First-principles data

When a Zn atom (bonded to 5 O; 2.49 Å from the defect) at interstitial H (charge -1; as a hydroxyl; nearest metals Zn at 2.4 Å, Zn at 2.5 Å, Zn at 2.6 Å, In at 2.6 Å and Ga at 2.8 Å) in InGaZnO4 with an amorphous structure is calculated with HSE06 on r²SCAN geometries (remark: such values missed their lab check; a learned potential made the glass; it may ionize in a larger cell; metals trap two of the electrons, and in HSE06 such forms are almost never as stable as charge +1), the quadrupole coupling C_Q of ⁶⁷Zn is 14.6 MHz.